amorphous In-Zn oxide (In:Zn = 5:1), O atom (neighbours In at 2.08 Å (which has 4 O), In at 2.22 Å (6 O), In at 2.35 Å (6 O), In at 2.35 Å (6 O); 3.2 Å from the defect) at an O vacancy holding one H (charge 0; as H on metal; the missing O was bonded to 3 In; nearest metals In at 2.1 Å, In at 2.1 Å, In at 2.2 Å, In at 3.1 Å and Zn at 3.5 Å)
functional: HSE06 on r2SCAN geometries
remark: not checked against measurements; a learned potential made the glass; the structure isn't a minimum in HSE06; it may ionize in a larger cell; this form is never the stable one in HSE06
¹⁷O isotropic hyperfine coupling constant: -42.9 MHz
smallest-magnitude ¹⁷O A-tensor principal component: -30.6 MHz
¹⁷O hyperfine tensor eigenvalue of second-largest magnitude: -30.7 MHz
principal ¹⁷O hyperfine coupling constant of largest magnitude: -67.5 MHz

amorphous Ga-Zn oxide (Ga:Zn = 1:5), O atom (neighbours Zn at 1.94 Å (which has 3 O), Zn at 1.95 Å (4 O), Zn at 1.98 Å (4 O), Zn at 2.02 Å (4 O); 2.9 Å from the defect) at an O vacancy holding one H (charge 0; as H on metal; the missing O was bonded to 1 Ga and 2 Zn; nearest metals Ga at 1.6 Å, Zn at 1.9 Å, Zn at 1.9 Å, Zn at 2.9 Å and Ga at 3.2 Å)
functional: LAK on r2SCAN geometries
remark: not checked against measurements; a learned potential made the glass; it may ionize in a larger cell; this form is never the stable one in HSE06
¹⁷O isotropic hyperfine coupling constant: -58.4 MHz
smallest-magnitude ¹⁷O A-tensor principal component: -47.8 MHz
¹⁷O hyperfine tensor eigenvalue of second-largest magnitude: -47.9 MHz
principal ¹⁷O hyperfine coupling constant of largest magnitude: -79.5 MHz

amorphous mixed oxide of indium, gallium and zinc in the atomic proportions 2:3:1, O atom (neighbours Ga at 1.89 Å (which has 5 O), Zn at 2.11 Å (4 O), In at 2.11 Å (4 O), Zn at 2.13 Å (4 O); 3.5 Å from the defect) at an O vacancy holding one H (charge 0; as H on metal; the missing O was bonded to 1 In, 1 Ga and 1 Zn; nearest metals Ga at 1.9 Å, Zn at 2.0 Å, In at 2.1 Å, In at 3.2 Å and In at 3.2 Å)
functional: r2SCAN
remark: not checked against measurements; a learned potential made the glass; it may ionize in a larger cell; this form is never the stable one in HSE06
¹⁷O isotropic hyperfine coupling constant: -38.0 MHz
smallest-magnitude ¹⁷O A-tensor principal component: -28.5 MHz
¹⁷O hyperfine tensor eigenvalue of second-largest magnitude: -28.7 MHz
principal ¹⁷O hyperfine coupling constant of largest magnitude: -56.8 MHz

In-Ga-O in the amorphous phase (In:Ga at. ratio 1:2), O atom (neighbours Ga at 1.82 Å (which has 5 O), Ga at 1.90 Å (5 O), In at 2.14 Å (4 O); 3.18 Å from the defect) at an O vacancy holding one H (charge 0; as H on metal; the missing O was bonded to 1 In and 3 Ga; nearest metals Ga at 1.4 Å, Ga at 2.2 Å, In at 2.3 Å, Ga at 2.7 Å and Ga at 3.3 Å)
functional: LAK on r2SCAN geometries
remark: not checked against measurements; a learned potential made the glass; it may ionize in a larger cell; this form is never the stable one in HSE06
¹⁷O isotropic hyperfine coupling constant: -90.0 MHz
smallest-magnitude ¹⁷O A-tensor principal component: -79.0 MHz
¹⁷O hyperfine tensor eigenvalue of second-largest magnitude: -80.0 MHz
principal ¹⁷O hyperfine coupling constant of largest magnitude: -111 MHz

amorphous In-Ga-Zn oxide (In:Ga:Zn = 1:1:2), O atom (neighbours Ga at 1.88 Å (which has 4 O), Ga at 1.91 Å (3 O), Zn at 2.01 Å (4 O); 5.33 Å from the defect) at an O vacancy holding one H (charge 0; as H on metal; the missing O was bonded to 2 Ga and 1 Zn; nearest metals Ga at 1.5 Å, Zn at 2.0 Å, In at 3.0 Å, Zn at 3.2 Å and Zn at 3.3 Å)
functional: LAK on r2SCAN geometries
remark: not checked against measurements; a learned potential made the glass; this form is never the stable one in HSE06
¹⁷O isotropic hyperfine coupling constant: -102 MHz
smallest-magnitude ¹⁷O A-tensor principal component: -93.0 MHz
¹⁷O hyperfine tensor eigenvalue of second-largest magnitude: -93.0 MHz
principal ¹⁷O hyperfine coupling constant of largest magnitude: -121 MHz